Simulation summary

The (110) surface of Li-Zr-Pt-Ga compound LiZrPtGa in F-43m (6.7 Å thick) was studied in WC, where its work function equals 3.3 eV.

The (110) surface of K2RuBr6 (potassium ruthenium bromide) in C2/m (11.7 Å thick) was studied in vdW-DF, where its work function equals 5.7 eV.

The (101) surface of Mg-V-Ir compound MgV2Ir3 in P4/mmm (8.2 Å thick) was studied in DFT (r2SCAN), where its work function equals 4.3 eV.

Within r2SCAN+SOC, the (100) surface of MgLaRhSi2 in I-4m2 (4.1 Å film) is found to have a work function of 2.9 eV.

The (10-10) surface of Ba-Ag-In compound Ba2Ag3In6 in P-62m (7.4 Å thick) was studied in hybrid DFT (HSE06), where its work function equals 2.9 eV.

The (101) surface of Hf4CuGa in P4/mcc (6.1 Å film) was studied in optB88-vdW, where its work function equals 3.9 eV.

ordered Sr0.5Ca0.5Si2(100) surface in I-4m2 (8.6 Å thick) was studied in HSE03+SOC, where its work function equals 3.2 eV.

Within r2SCAN+SOC, the (100) surface of U-W compound U2W in I4/mmm (5.1 Å thick) is found to have a work function of 3.3 eV.